Computed values

a (010)-oriented monoclinic CoAuC2Se2 surface [Pc, monoclinic] (t_film = 5.6 Å) was studied in DFT-PBE, where its electron affinity equals 4.4 eV.

a (11-20)-oriented trigonal Si2CGe surface [P3m1, trigonal] (t_film = 3.5 Å) was studied in RPBE, where its electron affinity equals 4.0 eV.

Within DFT (LDA), a sheet of Pb5SnO6 [Pm] (2 layers) (remark: doubtful) is found to have an electron affinity of 2.6 eV.

Within HSE06@PBE, a (100)-oriented orthorhombic Ga2AlAs2Sb surface [Pmn21, orthorhombic] (t_film = 4.1 Å) is found to have an electron affinity of 3.4 eV.

The (11-20) surface of GaAl2Sb3 [P3m1] (6.5 Å film) was studied in DFT-r2SCAN, where its electron affinity equals 4.8 eV.

Within DFT-PBEsol, a (11-20)-oriented CuPt-ordered In0.5Ga0.5Sb surface [R3m, rhombohedral] (t_film = 6.7 Å) is found to have an electron affinity of 4.6 eV.

Within DFT-HSE06, a 2D sheet of monoclinic WMoS3Se [Cm, monoclinic] (thickness of 2 layers) (remark: doubtful) is found to have an electron affinity of 3.5 eV.

The (0001) surface of hexagonal Na3Bi [P63/mmc] (19.3 Å film) was studied in DFT-PBEsol, where its electron affinity equals 2.8 eV.

Within DFT-HSE06, the (11-20) surface of wurtzite CuCl [P63mc] (3.7 Å film) is found to have an electron affinity of 2.6 eV.

A (001)-oriented film of GeO2 (thickness: approx. 9 Å) was studied in optB88-vdW, where its electron affinity equals 6.8 eV.

N_S in a sheet of WSSe (substitution level 1/12) was studied in DFT-HSE06, where its electron affinity equals 5.0 eV.

Within DFT-PBE, the (001) facet of galena (PbS) [Fm-3m, cubic] (t_film = 15.0 Å) is found to have an electron affinity of 3.5 eV. In experiments on PbS (Fm-3m), the electron affinity is 4.6 eV (300 K).